DFT results

rev-vdW-DF2//r²SCAN+rVV10 gives the reaction [C4H10O3P]* + MoCl5 → Cl* + [C4H10O3P]MoCl4* at a full inhibitor layer of butylphosphonic acid (bound by BuPO3H2 → PC4H10O3* + ½ H2; 5.7 per nm²), less one molecule per cell, on clean Ru(0001) (in-plane cell area 1.57 nm²) (remark: not checked against measurements; includes a rearrangement of the surface; other bonds change too; the reference layer relaxed to a lower form) an adsorbed-product state energy with respect to the isolated reactants of -2.85 eV.
optB88-vdW//rev-vdW-DF2 predicts that Mo(c-CCHCHCHCH)(CH$_2$CHCH$_2$)(CO)$_2$* → Mo(CH$_2$CHCH$_2$)(CO)$_2$* + c-CCHCHCHCH* on Mo(111) (remark: this method puts whole depositions too far uphill) has a ΔE of reaction with adsorbates at infinite separation of -0.85 eV.